First-principles data

With r2SCAN, we obtain for a pair made of Te substituting for As and an As monovacancy in ZB gallium(III) arsenide (net spin 0 μB at charge +2 and 1 μB at charge +1) (remark: one charge is never the lowest (negative U)) a configuration-coordinate difference ΔQ between the q = +2 and q = +1 equilibrium geometries of 6.08 amu^½ Å and a maximum atomic displacement between charge states +2 and +1 of 0.63 Å.

Calculations on a pair made of F substituting for O and an O monovacancy in alpha-quartz silicon dioxide (P3221) (net spin 1 μB at charge +2 and 0 μB at charge +1, in a metastable form at charge +1) with r2SCAN (remark: one charge is never the lowest (negative U); the pair isn't bound at some charges) yield a configuration-coordinate difference ΔQ between the q = +2 and q = +1 equilibrium geometries of 3.70 amu^½ Å and a maximum atomic displacement between charge states +2 and +1 of 0.56 Å.

With HSE06, we obtain for a substitutional Na atom in diamond (carbon) (net spin 3 μB at charge 0 and 2 μB at charge -1) (remark: the spin is unsure) a configuration-coordinate difference ΔQ between the q = 0 and q = -1 equilibrium geometries of 0.90 amu^½ Å and a maximum atomic displacement between charge states 0 and -1 of 0.16 Å.

With HISS, we obtain for a pair made of a substitutional Ga atom and a substitutional Sn atom in silicon-I (net spin 1 μB at charge 0 and 0 μB at charge -1) (remark: the pair isn't bound at some charges) a configuration-coordinate difference ΔQ between the q = 0 and q = -1 equilibrium geometries of 1.51 amu^½ Å and a maximum atomic displacement between charge states 0 and -1 of 0.09 Å.

With HSE06, we obtain for interstitial O near the interface of amorphous HfO2 on amorphous InGaZn4O7 (1.0 Å into the amorphous InGaZn4O7 from interface 2, bonded to 2 O at charge +2, bonded to 2 Hf + 1 Zn at charge -2) (remark: one site in one model; a metastable level; this method missed its lab check; includes rebonding) a configuration-coordinate difference ΔQ between the +2 and +1 charge states of 14.0 amu^½ Å.

Calculations on N on O's site in θ-Al2O3 (C2/m) (on the O site with 3 Al neighbours at a mean 1.79 Å, net spin 1 μB at charge 0 and 0 μB at charge -1, in a metastable form at charge -1) with DD-r2SCAN yield a configuration-coordinate difference ΔQ between the q = 0 and q = -1 equilibrium geometries of 1.35 amu^½ Å and a maximum atomic displacement between charge states 0 and -1 of 0.14 Å.

With DD-r2SCAN, we obtain for Au on Hf's site in HfZrO4 (Pc) (net spin 0 μB at charge -3 and 1 μB at charge -4) (remark: it has rearranged away from the named sites; one charge is never the lowest (negative U)) a configuration-coordinate difference ΔQ between the q = -3 and q = -4 equilibrium geometries of 8.05 amu^½ Å and a maximum atomic displacement between charge states -3 and -4 of 0.58 Å.

With HISS, we obtain for Te on O's site in bixbyite In2O3 (Ia-3) (net spin 0 μB at charge +4 and 1 μB at charge +3) (remark: it has rearranged away from the named sites; one charge is never the lowest (negative U)) a configuration-coordinate difference ΔQ between the q = +4 and q = +3 equilibrium geometries of 4.77 amu^½ Å and a maximum atomic displacement between charge states +4 and +3 of 0.36 Å.